Computed values

r2SCAN+D3(BJ) gives hexagonal indium(II) sulfide [P-6m2, hexagonal] a lattice constant a of 3.872 Å, a lattice constant c of 16.27 Å, a density of 4.620 g/cm³, a mean distance to the nearest neighbour of 2.521 Å and a shortest distance from In to another atom of 2.520 Å. Experimentally, InS (Pnnm) has a density of 5.18 g/cm³.
DFT-LDA gives tetragonal cobalt digermanide [I4/mmm, tetragonal] (remark: doubtful: it includes the strain energy of another functional's geometry) an energy relative to the Cmce structure of 363.8 meV/atom.
TPSS predicts that tetragonal Sr2BiTaO6 [P4/mmm, tetragonal] has a density of states within about 0.2 eV of the Fermi level of 0.092 states/eV per atom.
DFT (PBEsol) predicts that monoclinic WGeSi2O8 [C2/m, monoclinic] (uniaxial [010] strain of -0.5%) has a longest distance from W to its first shell of neighbours of 1.973 Å and a mean transverse strain of 0.155 %.
DFT (PBEsol) predicts that orthorhombic Hf2N2O [Cmc2_1, orthorhombic] (remark: doubtful: it includes the strain energy of another functional's geometry) has an energy of formation of -1.99 eV/atom.
PET-OMAD-S+D3(BJ) (machine-learned potential) predicts that trigonal Hf4ZrS2Se8 [P-3m1, trigonal] has an energy of formation of -1.39 eV/atom.
DFT (PBE) predicts that cubic Tl6NbAsSe8 [P-43m, cubic] (-3% biaxial strain in (001), no Poisson relaxation) has a mean distance to the nearest neighbour of 2.703 Å, a shortest distance from Se to its first shell of neighbours of 2.375 Å and a longest distance from Se to its first shell of neighbours of 2.416 Å.
DFT (PBE) predicts that monoclinic Zr2TiPdSi4 [Pm, monoclinic] ((010)-plane biaxial strain: -1.2%) has a density of states within about 0.2 eV of the Fermi level of 0.505 states/eV per atom.